First-principles data

Q: What does TASK give for Co1 Cr2 O6 Sn1 [R3]?
A: The net magnetic moment μ is 0.30 μB/atom.

Task: estimate the HSEsol result for La1 Mn1 Si1 [P4/nmm].
Answer: net magnetic moment μ 1.10 μB/atom
In experiments on La1 Mn1 Si1 (P4/nmm), the saturation moment per atom is 0.08 μB (PbFCl type).